## α-cristobalite SiO2(101) with 4.9 single silanols per nm², O atom (in CrHO3; bonded to Cr; one of 2 alike) of the adsorbed product of the step O-CrO2Cl* + H2O → O-CrO2(OH)* + HCl (earlier: CrO2Cl2 binds at O-H and loses Cl as HCl), coverage 0.61 per nm²
r2SCAN+rVV10 results
remark: the product may have lower forms
d_O-Cr: 1.56 Å
vertical distance above the highest heavy atom of the adsorbate-free surface: 2.7 Å